At the HSE12s+SOC level, La2Ru4ZnSn3 (P-4m2) shows a near-Fermi-level density of states (DOS, window half-width ≈ 0.2 eV) of 0.359 states/eV per atom. According to MS-PBEl, RbF2 (I4/mmm) (+3% uniaxial strain parallel to [100]) has a near-Fermi-level density of states (DOS, window half-width ≈ 0.2 eV) of 1.681 states/eV per atom and a mean magnitude of the group velocity on the Fermi surface of 0.657 10⁵ m/s. At the PBE0 level, Ba2HfS4 (I4/mmm) shows an atomic volume of 27.3 Å³ per atom. At the DFT (r2SCAN) level, SrAg2Zn2 (I4/mmm) shows a calculated bandgap of 0.00 eV. According to EV93, Au2ZnCl4 (I-42m) (remark: doubtful) has a mh* (harmonic average over directions) of 5.185 m0. At the PET-OMat-S (machine-learned potential) level, Pt2SiGe2 (Cm) shows an isotropic shear modulus μ (Hill approximation) of 26.75 GPa, a polycrystalline Young's modulus (Hill) of 72.91 GPa, a ν_VRH of 0.363, a longitudinal wave velocity of the polycrystalline aggregate of 3.548 km s⁻¹, an isotropic aggregate VS of 1.647 km s⁻¹ and a Debye temperature from elastic wave velocities of 207.0 K. At the DFT (PBEsol) level, CuHg2InS4 (Cm) shows a calculated bandgap of 0.00 eV. According to optB88-vdW, Hf3NbCN3 (Pmm2) (remark: doubtful: it includes the strain energy of another functional's geometry) has a ΔHf of -1.72 eV atom⁻¹. According to DFT (r2SCAN), AgCu2SbO4 (I-42m) (remark: doubtful: it relaxed to a cell whose proportions differ from the given one's by over 8%) has a ΔHf of -0.67 eV atom⁻¹. At the hybrid DFT (HSE06) level, BaZnO2 (Cmcm) shows a calculated bandgap of 3.88 eV. At the OFR2 level, Hf3Fe2Ni (P4/mmm) (+3% uniaxial strain along [100]) shows a near-Fermi-level density of states (DOS, window half-width ≈ 0.2 eV) of 0.866 states/eV per atom and a uniaxial stress σ (positive in tension) of 6.529 GPa. At the DFT (LDA) level, RhPt2Zn (Cmmm) (ε_biax = -3% in the (001) plane) shows an atomic volume of 13.4 Å³ per atom.